Simulation summary

r2SCAN+SOC gives HgPb₄S₃Se₂ (No. 107) a cell volume per atom of 26.7 Å^3/atom.
AM05 predicts that Sn₂Ge₅Si (No. 156) (-1.5% uniaxial strain along [0001]) has a cell volume per atom of 25.4 Å^3/atom.
hybrid DFT (HSE06) predicts that Zn₃CdS₃Se (No. 160) has a cell volume per atom of 22.1 Å^3/atom.
PET-OMat-S (machine-learned potential) gives ScV₂CrN (No. 123) a cell volume per atom of 12.8 Å^3/atom.
r2SCAN+D3(BJ)-ATM predicts that Sr₃BaO₄ (No. 221) has a cell volume per atom of 18.2 Å^3/atom.
r2SCAN+SOC gives InAuPd₄ (No. 12) (at 3 GPa) a cell volume per atom of 15.7 Å^3/atom.
PBEsol+D3(BJ) gives CdMgSTe (No. 156) (+0.5% uniaxial strain along [0001]) a cell volume per atom of 28.0 Å^3/atom.
DFT (r2SCAN) gives Cd₂BaC₃N₆ (No. 12) a cell volume per atom of 15.1 Å^3/atom.